{"compound": "monoclinic In2SbGaAlAs5", "space_group": "Cm", "method": "DFT-r2SCAN", "remark": "without LO-TO splitting", "highest optical phonon frequency at Γ [cm^-1]": 349}